{"formula": "Mo-Pt compound MoPt", "sg": "#123", "xc": "DFT-r2SCAN", "modulus of elasticity in shear [GPa]": 151, "E [GPa]": 387}